Computed values

formula; space group; case; functional; result
AsLiSr (010) surface; Pnma, no. 62; d_slab = 6.7 Å; r2SCAN; EA 1.9 eV
ScTiCu4GaAl; P4/mmm; Sn substituting for Al, 1 in 4; HSE06; substitution energy 0.6 eV
CMo₂Ta (11-20) surface; P6₃/mmc, no. 194; d_slab = 4.5 Å; HSE03; density of states within about 0.2 eV of the Fermi energy 0.852 states/eV per atom
Au₂RhSc; P4/mmm, no. 123; substitutional tungsten impurity at the scandium site (WSc), 1 of 8 replaced; HSE06; density of states within about 0.4 eV of the Fermi energy 0.306 states/eV per atom